{"compound": "amorphous-phase InGaZnO4", "system": "O atom (neighbours Ga at 1.90 Å (which has 5 O), Zn at 2.03 Å (5 O), In at 2.08 Å (4 O); 2.6 Å from the defect) at an O vacancy holding one H (charge +1; as H on metal; the missing O was bonded to 2 In, 1 Ga and 1 Zn; nearest metals In at 2.0 Å, Zn at 2.1 Å, Ga at 2.2 Å, In at 2.8 Å and Zn at 3.2 Å)", "method": "HSE06 ΔSCF on r2SCAN geometries", "remark": "not checked against measurements; a learned potential made the glass; without the cell's charged background, about 0.2 eV higher per unit of positive charge", "core-level O 1s binding-energy shift (relative to its element's mean in the defect-free film) [eV]": -0.19}
{"compound": "α-cristobalite SiO2(101) with 4.9 single silanols per nm²", "system": "O atom (in C2H8NOSi; bonded to H and Si; accepting an H bond from O, donating an H bond to O) of the adsorbed product of the step O-SiH(NMe2)2* + H2O → O-SiH(NMe2)(OH)* + HNMe2 (earlier: SiH(NMe2)3 binds at O-H and loses NMe2 as HNMe2), coverage 0.61 per nm²", "method": "r2SCAN ΔSCF on r2SCAN+rVV10 geometries", "remark": "not checked against measurements; the product may have lower forms", "core-level O 1s binding-energy shift (relative to O bonded to 2 H in gaseous H2O) [eV]": -1.54, "initial-state part of the O 1s shift (relative to O bonded to 2 H in gaseous H2O) [eV]": 0.59, "final-state (screening) part of the O 1s shift (relative to O bonded to 2 H in gaseous H2O) [eV]": -2.13}